First-principles data

## Li2S in Pnma
GGA-PBE results
magnetic moment: 0.00 μB/atom

## AgTcCl₆ in C2/c
r2SCAN+rVV10 results
site magnetic moment (max.): 1.69 μ_B
saturation magnetization: 0.13 T
abs(P(E_F)): 99 %
energy of the lowest non-ferromagnetic order relative to the ferromagnetic state: 70 meV per magnetic atom